Calculated properties

Formula & Space group & System & Method & Defect's donor level, below the conduction-band bottom [eV] & Defect's acceptor level, above the valence-band top [eV] & Defect's deepest level, from the nearer band edge [eV] \\
\hline
In$_2$AlSb$_3$ & I$\bar{4}$m2, No. 119 & interstitial P atom ($\mathrm{P_{i}}$) & r2SCAN+rVV10, against HSE06's band edges & 0.44 & 0.50 & 0.44 \\